We ran PBE+U on LuCr$_{3}$Fe$_{4}$O$_{12}$ (C2/m, #12) and found that its highest spin moment of any atom is 4.260 μB. When a nanosheet of MoTe$_{2}$ (uniaxial strain of +1.6% in the sheet plane, transverse to the shortest primitive vector) is calculated with CHGNet 0.3.0+D3(BJ) (machine-learned potential) (remark: without LO-TO splitting), the maximum zone-center phonon frequency (no LO-TO splitting) is 251 cm⁻¹. We ran MACE-MPA-0 (machine-learned potential) on rutile-type NiF$_{2}$ (biaxially strained by +1.6% in the (001) plane, cell otherwise fixed) and found that its energy relative to the unstrained structure is 3.610 meV atom⁻¹ and its average in-plane normal stress (+ tensile, − compressive) is 3.191 GPa. We ran DFT (PBEsol) on Cd2CrO4 (Fmmm) (remark: not the ground state) and found that its ρ$_{calc}$ is 7.092 g/cm3, its average nearest-neighbor distance is 1.982 Å, its unit-cell parameter a is 5.092 Å, its length of lattice vector b is 5.094 Å, its lattice constant c is 12.31 Å and its mean bond length between the Cr site and its 6 nearest neighbours is 1.871 Å. We ran DFT (PBE) on CoPd (P3m1) (+1.2% uniaxial strain along [0001]) and found that its electronic DOS in a window of about ±0.2 eV centered on the Fermi energy is 1.048 states/eV per atom, its electron spin polarization in an energy window around E$_{F}$ is -68.98 %, its highest spin moment of any atom is 2.045 μB, its energy relative to the unstrained structure is 1.452 meV atom⁻¹ and its longitudinal stress in uniaxial tension (+) or compression (−) is 2.835 GPa. Experiment gives unstrained CoPd (phase not stated) an ordered moment of 1.97 μB (for Co, neutron diffraction). When ordered HgS$_{0.5}$Se$_{0.5}$ (Cm, #8) is calculated with r2SCAN+D4, the calculated band gap is 0.00 eV. When orthorhombic BaH$_{2}$ is calculated with DFT (PBEsol), the calculated band gap is 2.49 eV. We ran DFT (PBE) on K$_{2}$BaSi$_{4}$ (Ima2, #46) and found that its maximum distance from Si to its first-shell neighbors is 2.467 Å. We ran DFT (PBE) on HfZrO4 (I41/a) (+1% uniaxial strain along [001]) and found that its cell volume per atom is 11.5 Å³/atom. When PbSnS2 (R-3m) is calculated with MS2, the cell volume per atom is 25.2 Å³/atom. We ran DFT (PBEsol) on Na$_{2}$CoNiO$_{4}$ (P$\bar{3}$m1, #164) (remark: doubtful: it includes the strain energy of another functional's geometry) and found that its E$_{form}$ is -1.23 eV per atom. When W$_{4}$VN$_{5}$ (I4/m, #87) (1.5 GPa) is calculated with MACE-MPA-0 (machine-learned potential), the cell volume per atom is 10.0 Å³/atom.